## amorphous SiO2 with 4.1 OH per nm², reaction O-H* + Mo(PhEt)2 → O-Mo(PhEt)(PhEt·H)* (Mo(PhEt)2 = bis(ethylbenzene)molybdenum) at a full inhibitor layer of (dimethylamino)trimethylsilane (bound by SiMe3(NMe2) + H* → SiC3H9* + C2H7N; 2.8 per nm²), 1.45 nm² cell, gas at 10 Pa
transition-state theory on HSE06-D3(BJ)//r²SCAN+rVV10 results
remark: not checked against measurements; a spectator ligand has slipped on or left its metal; an unconfirmed saddle; one patch of a glass that a learned potential made; the slab has a lower form; with estimated vibrations
Ea(from adsorbed state, 250 °C) in the Arrhenius rate law: 3.86 eV
common logarithm of the forward reaction rate coefficient (per second, from the adsorbed state) at 250 °C: -24.4
log10(k_rev/s⁻¹) at 250 °C: 10.1
log₁₀ of the forward reaction rate per surface site (s⁻¹) at 250 °C, back reaction ignored: -32.5

## amorphous Si3N4 surface with 4.3 NH2 nm⁻² and 4.3 NH nm⁻², reaction [C5H7O2]* + Ru(PhEt)(Et-chd) → [C5H7O2]Ru(PhEt)* + Et-chd (Ru(PhEt)(Et-chd) = (1-ethyl-1,4-cyclohexadiene)(ethylbenzene)ruthenium) at a full inhibitor layer of acetylacetone (enol) (bound by Hacac + NH2* → C5H7O2* + NH3; 3.4 per nm²), 1.16 nm² surface unit cell, gas-phase pressure of 10 Pa
transition-state theory on optB88-vdW//r²SCAN+rVV10 results
remark: not checked against measurements; crowded by its periodic images; from a constrained structure, not a true saddle; its edge-sharing tetrahedra may be unusually reactive; one patch of a glass that a learned potential made; the products lie above the transition state; the slab has a lower form; with estimated vibrations
Ea(from adsorbed state, 250 °C) in the Arrhenius rate law: 2.17 eV
common logarithm of the forward reaction rate coefficient (per second, from the adsorbed state) at 250 °C: -5.4